Within DFT (PBEsol), interstitial Pd in wurtzite GaN (P63mc) (in the lowest form on its migration path) (remark: not checked against measurements) is found to have a relaxation volume (charge 0) of 20.4 Å³.